[DFT (r2SCAN)] orthorhombic Mn₃Ni₂Pt₃ in Immm: first-neighbor distance r(Mn–Ni) = 2.53 Å, first-neighbor distance r(Ni–Pt) = 2.59 Å, first-neighbor distance r(Mn–Pt) = 2.68 Å
[DFT (r2SCAN)] SrInGa2 in Pnma: average QTAIM atomic volume of Sr = 20.7 Å3, average QTAIM atomic volume of In = 27.6 Å3, average QTAIM atomic volume of Ga = 25.8 Å3
[r²SCAN+U+rVV10] Ag2MnBr6 in Pnnm: ΔH_f = -0.59 eV atom⁻¹
[DFT (r2SCAN)] cubic MnCo in Pm-3m: lightness in the CIE L*a*b* color space = 74, redness (a*) = -1, colour coordinate b* = -8, chroma (C*_ab) = 8
[DFT (r2SCAN)] cubic NaTl₄Np₃O₁₂ in Im-3m: absolute value of the spin moment μ_S at the Np site (SOC included) = 0.56 μ_B
[DFT (r2SCAN)] orthorhombic Ca₂ZnAl₂ in Immm: ρλ along the worst axis = 33.2 ×10⁻¹⁶ Ω m²
[DFT (r2SCAN)] tetragonal Ti₅MoZn₂ in I4/mmm: orbital-resolved DOS at E_F for Ti 3d (eV⁻¹ per Ti atom) = 1.03, orbital-resolved DOS at E_F for Mo 4d (eV⁻¹ per Mo atom) = 0.46, orbital-resolved DOS at E_F for Zn 3d (eV⁻¹ per Zn atom) = 0.021
[DFT (r2SCAN)] orthorhombic Ni₂Pt₂Cu in Immm: optical absorption per unit volume of a small spherical particle in water between 400 and 700 nm = 15 μm²/μm³, optical absorption per unit volume of a small spherical particle in water between 700 and 1350 nm = 3.0 μm²/μm³